DFT results

reaction Ti(cyclo[CCHCHCHCH])(Cp)* → Ti(Cp)* + cyclo[CCHCHCHCH]* on Si-terminated C54-TiSi2(111); harmonic transition-state theory on optB88-vdW//rev-vdW-DF2 (remark: the same calculation in rev-vdW-DF2 missed its lab check on barriers); log10 of the rate constant of the forward reaction in s⁻¹ at 200 °C 3.0; log10 of the rate constant of the forward reaction in s⁻¹ at 300 °C 4.9; log10 of the rate constant of the forward reaction in s⁻¹ at 400 °C 6.3
Hf0.5Zr0.5O2 (polar orthorhombic Pca2₁) doped with Al on 6.25% of the cation sublattice and charge-balanced by vacancies on 1.56% of O sites, (111) thin film under 0% epitaxial strain, equal biaxial, one Hf15Zr15Al2O63 SQS supercell, single-domain, Cartesian 1 along the longest lattice vector of the polar cell, 3 along +P with fluorite as the zero of polarization; DFT-LDA (remark: not checked against measurements); d33,f along the film normal -2.49 pm/V
the gas-phase ion-pair formation e⁻ + Ir(acac)(cod) → Ir(acac)⁻ + cod⁺ + e⁻, acac: acetylacetonato, cod: 1,5-cyclooctadiene; B2GP-PLYP-D3(BJ)//ωB97X-D3(BJ) (remark: not checked against measurements; a ground state's spin is unsure); thermodynamic energy threshold E_thr at 0 K 13.37 eV
Al(CH3)3(ads) → Al(CH3)2(ads) + CH3(ads) on θ-CuAl2(001) (Al termination, acetylacetonate precoverage 1.6 nm⁻²), 1.83 nm² cell, acac: acetylacetonate; harmonic transition-state theory on optB88-vdW//rev-vdW-DF2 (remark: the same calculation in rev-vdW-DF2 missed its lab check on clean surfaces' barriers; may be too fast, as any rise to the separated fragments isn't counted); log10 of the reactive uptake coefficient at 300 °C, excluding site blocking by the layer -0.3